BrCl5Cs2Ga2 in P1, #1 was studied in GGA-PBEsol, where its hole conductivity effective mass (directional harmonic mean) equals 1.789 m_e and its highest Gamma-point phonon wavenumber of the calculated cell equals 356.2 cm-1.
Within DFT-LDA, BiNbO4 in I41/a is found to have a hole conductivity effective mass (directional harmonic mean) of 1.281 m_e.
Rb2HfCl2I4 in C2/m was studied in r2SCAN+SOC (remark: doubtful), where its hole conductivity effective mass (directional harmonic mean) equals 1.494 m_e.
Within DFT-LDA, Br2Cl4GaGeRb in C2, #5 is found to have a hole conductivity effective mass (directional harmonic mean) of 2.274 m_e.